First-principles data

With PET-MAD-S 1.6 (machine-learned potential), we obtain for Y4IrCuZn2 (space group R-3m, no. 166) (remark: without LO-TO splitting) a maximum zone-center phonon frequency (no LO-TO splitting) of 176 cm⁻¹.